According to GGA-PBE, ilmenite-type magnesium metastannate(0001) (R-3) (4.6 Å film) (remark: doubtful: it includes the strain energy of another functional's geometry) has a surface energy of 0.94 J/m².
At the HSE level, Ge3SSeTe(11-20) (P3m1) (7.9 Å film) shows an electron affinity of 3.88 eV.
At the LDA level, Rh3Al(0001) (P6_3/mmc) (8.6 Å film) shows a work function of 4.96 eV.
According to LDA, a film, in (110) orientation, of GaAlN2 (about 10 Å thick ({100} on the underlying cubic axes)) has an electron affinity of 4.18 eV.